Within r2SCAN+rVV10, a wurtzite-structured AlN(0001) thin film with titanium (0001) top and bottom electrodes shorted together (8 cation planes thick, hcp Ti strained to fit the film, single domain, at the interface that the polarization points away from) (remark: not checked against measurements; the electrode is strained by up to 5.9%; an interface reacted) is found to have a 2D density of N(film)···Ti(electrode) close contacts of 72.1 per nm², a closest N(film)···Ti(electrode) contact of 2.10 Å, an average N(film)–Ti(electrode) contact distance of 2.12 Å, a 2D density of Al(film)···Ti(electrode) close contacts of 36.0 per nm², a closest Al(film)···Ti(electrode) contact of 2.74 Å and an average Al(film)–Ti(electrode) contact distance of 2.75 Å.
Within r2SCAN+rVV10, a shorted capacitor of wurtzite AlN (0001) between Ti-ended TiC(111) electrodes (8 cation planes thick, rock-salt TiC strained to fit the film, abrupt single-domain model, at the interface that the polarization points away from) (remark: not checked against measurements) is found to have a 2D density of N(film)···Ti(electrode) close contacts of 12.0 per nm², a closest N(film)···Ti(electrode) contact of 2.03 Å, an average N(film)–Ti(electrode) contact distance of 2.03 Å, a 2D density of Al(film)···Ti(electrode) close contacts of 36.0 per nm², a closest Al(film)···Ti(electrode) contact of 3.17 Å and an average Al(film)–Ti(electrode) contact distance of 3.17 Å.
Within r2SCAN+rVV10, a shorted capacitor of wurtzite AlN (0001) between N-ended TiN(111) electrodes (8 cation planes thick, rock-salt TiN strained to fit the film, abrupt single-domain model, at the interface that the polarization points away from) (remark: not checked against measurements; an electrode reconstructed) is found to have a 2D density of N(film)···Ti(electrode) close contacts of 12.0 per nm², a closest N(film)···Ti(electrode) contact of 2.02 Å, an average N(film)–Ti(electrode) contact distance of 2.02 Å, a 2D density of Al(film)···Ti(electrode) close contacts of 36.0 per nm², a closest Al(film)···Ti(electrode) contact of 3.16 Å and an average Al(film)–Ti(electrode) contact distance of 3.16 Å.
Within r2SCAN+rVV10, a wurtzite-phase Al0.67Sc0.33N (0001) layer between two grounded Ti-terminated TiN (111) contacts (8 cation planes thick, ordered alloy with zigzag chains of the rarer cation, rock-salt TiN strained to fit the film, abrupt single-domain model, at the interface that the polarization points away from) (remark: not checked against measurements; the electrode is strained by up to 5.6%) is found to have a 2D density of N(film)···Ti(electrode) close contacts of 25.3 per nm², a closest N(film)···Ti(electrode) contact of 2.21 Å, an average N(film)–Ti(electrode) contact distance of 2.30 Å, a 2D density of Al(film)···Ti(electrode) close contacts of 14.5 per nm², a closest Al(film)···Ti(electrode) contact of 2.64 Å and an average Al(film)–Ti(electrode) contact distance of 2.87 Å.
a wurtzite-structured Ga0.67Sc0.33N(0001) thin film with titanium (0001) top and bottom electrodes shorted together (8 cation planes thick, ordered alloy with zigzag chains of the rarer cation, hcp Ti strained to fit the film, single domain, at the interface that the polarization points toward) was studied in r2SCAN+rVV10 (remark: not checked against measurements; an electrode reconstructed; an interface reacted; the film reconstructed here), where its 2D density of N(film)···Ti(electrode) close contacts equals 35.2 per nm², its closest N(film)···Ti(electrode) contact equals 1.97 Å, its average N(film)–Ti(electrode) contact distance equals 2.03 Å, its 2D density of Ga(film)···Ti(electrode) close contacts equals 49.3 per nm², its closest Ga(film)···Ti(electrode) contact equals 2.59 Å and its average Ga(film)–Ti(electrode) contact distance equals 2.92 Å.